The (001) surface of RhGe (Pnma) (ending in Ge over Rh) was studied in r2SCAN, where its E_surf equals 1.66 J/m2.

the Ta3S5(1-13) surface (P1) (outermost layer 2 S (out of 5 S), subsurface 5 Ta) was studied in r2SCAN, where its workfunction equals 4.94 eV.

Within HSE06, P_Si in HgCuAgSiSe4 (I-4) is found to have a charge-state transition level (1+/0) referenced to the VBM of 0.85 eV and a charge-state transition level (1+/0) under the CBM of 0.00 eV.

Within r2SCAN, the C_i–F_i pair in 4H-SiC (remark: the host may rearrange around C_i–F_i(+3)) is found to have a metastable charge-state transition level (3+/2+) referenced to the VBM of 0.64 eV.

the Zr2O9As2(100) surface (C2/m) (outermost layer ZrO3, subsurface O, from the bulk band edges) was studied in r2SCAN, where its valence band maximum below the vacuum level equals 7.57 eV.

Within HSE06, V_Sb in GeSb2Te4 (R3m) (site at 0 0 0.24, multiplicity 3, Wyckoff letter a) is found to have a charge-state transition level (0/1−) referenced to the VBM of 0.00 eV, a charge-state transition level (0/1−) under the CBM of 0.40 eV, a charge-state transition level (1−/2−) referenced to the VBM of 0.00 eV, a charge-state transition level (1−/2−) under the CBM of 0.40 eV, a charge-state transition level (2−/3−) referenced to the VBM of 0.00 eV and a charge-state transition level (2−/3−) under the CBM of 0.40 eV.

Within r2SCAN, the Y4GaCBi(010) surface (Cmcm) (outermost layer Y, subsurface Y and Bi) is found to have a workfunction of 2.93 eV.

S_As in Ga4CdAs4S (R3m) (Wyck. 3a, frac. coords. 0 0 0.05, most defect-favoring growth limit) was studied in r²SCAN with HSE06 band edges, where its defect formation energy with EF halfway between the VBM and CBM equals 0.25 eV.